At the r2SCAN+rVV10 level, the etch step *RuF2 + *F → RuF3(g) (the Ru is an adatom, and takes F from the terrace) on RuAl(110) with 4.0 F per nm² on the terrace (1.00 nm² slab cell) (remark: r2SCAN+rVV10's magnetism here may be an artefact) shows a ruthenium-fluorine distance in the transition-state geometry, for the bond that forms of 2.42 Å, an Al-F separation at the saddle point (bond broken in the reaction) of 2.55 Å, a Ru-F separation at the saddle point (bond broken in the reaction) of 4.10 Å and a lower bound on the magnitude of the transition-state imaginary frequency of 172 cm^-1.